Simulation summary

compound & case & method & remark & result \\
\hline
Al(C$_2$H$_5$)Cl$_2$* → Al(C$_2$H$_5$)Cl* + Cl* step on Al-terminated D0₂₃-ZrAl$_3$(110) & - & r2SCAN+rVV10//rev-vdW-DF2 & this method puts whole depositions too far uphill & reaction energy (each species adsorbed separately) 0.02 eV \\
amorphous In-Zn oxide (In:Zn = 5:1) & O atom (bonded to 3 In; 3.77 Å from the defect) at an O vacancy (charge 0; the missing O was bonded to 3 In; nearest metals In at 1.8 Å, In at 1.9 Å, In at 2.4 Å, Zn at 3.0 Å and In at 3.8 Å) & HSE06 on r2SCAN geometries & such values missed their lab check; a learned potential made the glass & quadrupole coupling C_Q of ¹⁷O 4.53 MHz \\
wurtzite-phase AlN (0001) layer between two grounded Ru (0001) contacts & 8 cation planes thick, hcp Ru strained to fit the film, abrupt single-domain model, with 1 N added for each outermost cation at its top interface, polarized toward the top interface & RPBE on r2SCAN+rVV10 geometries & not checked against measurements; sensitive to the k-mesh in the reference capacitor & shift of the top interface's electron barrier from the stoichiometric interface's 0.00 eV \\
indium zinc oxide (amorphous, 1 In per 2 Zn) & O atom (bonded to 2 In and 2 Zn; 2.88 Å from the defect) at an O vacancy with one H 3.9 Å away (charge -1; as H on metal; the missing O was bonded to 1 In and 3 Zn; the metals nearest to the vacant site are In at 1.7 Å, Zn at 1.8 Å, In at 2.4 Å, In at 2.5 Å and Zn at 3.2 Å) & r²SCAN & not checked against measurements; a learned potential made the glass; it may ionize in a larger cell; metals trap two of the electrons, and in HSE06 such forms are almost never as stable as charge +1; includes a lasting rearrangement of the glass; without the cell's charged background, about 0.2 eV higher per unit of positive charge; with the core hole its sign may differ & initial-state O 1s binding-energy shift (relative to its element's mean in the defect-free film) 0.18 eV; initial-state O 1s binding-energy shift (relative to the same atom without the defect) -0.22 eV \\